{"formula": "FrPbBi", "sg": "Imm2", "xc": "DFT (PBEsol)", "remark": "doubtful: the gap is so narrow that the bands may be crossed or inverted", "computed Eg (direct) [eV]": 0.149}
{"formula": "In2S", "sg": "R-3m", "case": "neutral In interstitial, 24-atom cell, In-rich", "xc": "PET-OMAD-S (machine-learned potential)", "formation energy [eV]": 0.80}
{"formula": "TiCoAl₂", "sg": "R3m, No. 160", "xc": "EAM (force field)", "remark": "doubtful: it relaxed to a cell whose proportions differ from the given one's by over 8%", "bulk elastic modulus [GPa]": 91}
{"formula": "Ga₄AlAs₅(010)", "sg": "Cm, No. 8", "case": "film thickness 8.1 Å", "xc": "DFT (PBEsol)", "specific surface energy [J m⁻²]": 0.70}